DFT results

Compound & Symmetry & Method & Electronic density of states near the Fermi level (within about 0.4 eV) [states/eV per atom] & Near-E_F spin polarization [%] & Maximum local spin moment [Bohr magnetons] \\
\hline
Na2MnSnO4 & P2/m & LDA & 0.155 & 81.82 & 4.676 \\